DFT results

When the gas-phase reaction SiH3(NHMe) → SiH2 + MeNH2 is calculated with transition-state theory on PBE0-D3(BJ) (remark: not checked against measurements; the saddle lies below the separated products), the log10 of the HPL rate constant k∞ in s⁻¹ at 200 °C is -17.4, the log10 of the HPL rate constant k∞ in s⁻¹ at 300 °C is -12.0 and the log10 of the HPL rate constant k∞ in s⁻¹ at 400 °C is -8.3.
We ran transition-state theory on PBE0-D3(BJ) on the gas-phase reaction PH2(NHMe) → PH + MeNH2 (remark: not checked against measurements; the products need a change of spin) and found that its log10 of the HPL rate constant k∞ in s⁻¹ at 200 °C is -11.6, its log10 of the HPL rate constant k∞ in s⁻¹ at 300 °C is -7.3 and its log10 of the HPL rate constant k∞ in s⁻¹ at 400 °C is -4.2.
We ran transition-state theory on CCSD(T)//PBE0-D3(BJ) on the gas-phase reaction Ba(OtBu)2 → Ba(OH)(OtBu) + Me2C=CH2 (remark: not checked against measurements) and found that its log10 of the HPL rate constant k∞ in s⁻¹ at 200 °C is -15.7, its log10 of the HPL rate constant k∞ in s⁻¹ at 300 °C is -10.7 and its log10 of the HPL rate constant k∞ in s⁻¹ at 400 °C is -7.1.
When the gas-phase reaction InMe2(OMe) → InHMe2 + HCHO is calculated with transition-state theory on PBE0-D3(BJ) (remark: not checked against measurements; the saddle lies below the separated products), the log10 of the HPL rate constant k∞ in s⁻¹ at 200 °C is -1.0, the log10 of the HPL rate constant k∞ in s⁻¹ at 300 °C is 1.5 and the log10 of the HPL rate constant k∞ in s⁻¹ at 400 °C is 3.2.